| Formula | System | Method | Remark | Log10 of the net rate per site in s⁻¹, ignoring competing reactions (150 °C) | Log10 of the net rate per site in s⁻¹, ignoring competing reactions (250 °C) | Log10 of the net rate per site in s⁻¹, ignoring competing reactions (350 °C) | Log10 of the net rate per site in s⁻¹, ignoring competing reactions (450 °C) |
|---|---|---|---|---|---|---|---|
| Cl-terminated α-cristobalite SiO2(101) (4.9 Cl/nm²) | reaction Cl* + aniline → NHPh* + HCl, 1.63 nm² surface unit cell, gas-phase pressure of 10 Pa | transition-state theory on ωB97M-V//r2SCAN+rVV10 | r2SCAN+rVV10 missed its lab check on sticking probabilities | -9.0 | -7.6 | -6.5 | -5.8 |